Computed values

## Ga3 Pd2 Pt1 Sc3 [P-62m]
DFT-r2SCAN results
stiffness coefficient c11: 199 GPa
stiffness coefficient c12: 95.6 GPa
stiffness coefficient c13: 107 GPa
stiffness coefficient c33: 125 GPa
stiffness coefficient c44: 42.6 GPa

## Ce1 N4 Sr1 Tc1 [P2_1/m]
DFT-r2SCAN results
cell volume per atom: 17 Å3/atom

## Ag2 Cl6 Na1 Pu1 [R-3]
DFT-HSE06 results
theoretical smallest direct gap: 3.54 eV

## Bi2 Ga1 In2 [Ibam]
r2SCAN+rVV10 results
EFG tensor eigenvalue V_zz for In: -1.75 ×10²¹ V/m²
EFG asymmetry (In): 0.51
magnitude of the In quadrupole coupling constant: 32.7 MHz
highest ν_NQR(In): 5.32 MHz
EFG tensor eigenvalue V_zz for Ga: 3.44 ×10²¹ V/m²
EFG asymmetry (Ga): 0.88

## Pd2 Rh1 Ta1 [P4/mmm]
DFT-r2SCAN results
D(E_F): 0.14 per eV per atom

## Rh5 Si1 Zr1 [P4/mmm]
DFT-r2SCAN results
lightness in the CIE L*a*b* color space: 77
CIELAB a*: 3
b* value: -4
chroma (C*_ab): 5

## Ge1 Nb3 [P4_2/n]
DFT-r2SCAN results
E_form: -0.4 eV atom⁻¹

## Pb2SmAl3O8 [Pn-3m]
DFT-r2SCAN results
bulk/shear modulus ratio: 2.13
longitudinal acoustic velocity: 5.42 km/s
speed of sound (transverse waves): 2.91 km/s
average speed of sound: 3.25 km/s
Debye characteristic temperature: 390 K
theoretical minimum κ_L: 1.0 W/m-K

## Cu1 Ge2 Mg2 Ni1 [Ibam]
DFT-r2SCAN results
mean Bader charge on magnesium atoms: 1.60 e
mean Bader charge on nickel atoms: -0.46 e
mean Bader charge on copper atoms: -0.36 e
mean Bader charge on germanium atoms: -1.18 e

## Ga3 Mg4 Zn1 [P4/mmm]
DFT-r2SCAN results
reflectivity at 450 nm: 66 %
reflectivity at 550 nm: 83 %
reflectivity at 633 nm: 93 %
reflectivity at 650 nm: 94 %

## ordered YRh2Sn0.5Ge1.5 [P-4m2]
DFT-r2SCAN results
mean Bader charge on yttrium atoms: 1.81 e
mean Bader charge on rhodium atoms: -0.97 e
mean Bader charge on tin atoms: 0.39 e
mean Bader charge on germanium atoms: -0.04 e

## B4 Sc1 Y1 [Immm]
DFT-r2SCAN results
D(E_F): 0.29 per eV per atom

## Al1 B2 La1 O6 [R-3]
DFT-HSE06 results
theoretical smallest direct gap: 7.15 eV
theoretical band gap including spin-orbit coupling: 7.08 eV

## Li4 Mn3 O8 Sn1 [C2/m]
r2SCAN+U results
magnetic moment per atom: 0.0 μB/atom

## SrAuIn6 [P4/mmm]
DFT-r2SCAN results
density of states at the Fermi level with spin-orbit coupling: 0.32 per eV per atom

## Cd1 O4 Te1 [P2/c]
DFT-r2SCAN results
EFG tensor eigenvalue V_zz for Cd: -9.49 ×10²¹ V/m²
EFG asymmetry (Cd): 0.49
EFG tensor eigenvalue V_zz for Te: 11.0 ×10²¹ V/m²
EFG asymmetry (Te): 0.93

## ZrGeMoO6 [P42nm]
r2SCAN+U results
mean atoms-in-molecules (AIM) basin volume for Zr: 9.9 Å³
mean atoms-in-molecules (AIM) basin volume for Ge: 6.2 Å³
mean atoms-in-molecules (AIM) basin volume for Mo: 10.7 Å³
mean atoms-in-molecules (AIM) basin volume for O: 12.4 Å³

## Ge2 Rh3 Sr2 [Pmma]
DFT-r2SCAN results
ε_2^inter(3 eV): 10
ε_2^inter(5 eV): 4.5

## C1 Ge2 Nb2 Y2 [I4/mmm]
DFT-r2SCAN results
N_4d(E_F) of Y in states/(eV·Y atom): 0.78
N_4d(E_F) of Nb in states/(eV·Nb atom): 0.73
N_4s(E_F) of Ge in states/(eV·Ge atom): 0.010
N_4p(E_F) of Ge in states/(eV·Ge atom): 0.14
N_2p(E_F) of C in states/(eV·C atom): 0.15

## Fe1 Ga3 Ru4 [I4/mmm]
DFT-r2SCAN results
cell volume per atom: 13 Å3/atom

## Sc2Zr3Fe2 [C2/m]
DFT-r2SCAN results
stiffness coefficient c46: 1.5 GPa

## Bi2 Cd1 S4 [C2/m]
r2SCAN+rVV10 results
theoretical minimum vertical band gap in the presence of SOC: 1.35 eV

## Bi4 Zr5 [I4/m]
r2SCAN+rVV10 results
D(E_F): 0.77 per eV per atom

## Ag1 La3 Mg2 [Cmmm]
DFT-r2SCAN results
mean Bader charge on lanthanum atoms: 0.86 e
mean Bader charge on magnesium atoms: -0.51 e
mean Bader charge on silver atoms: -1.54 e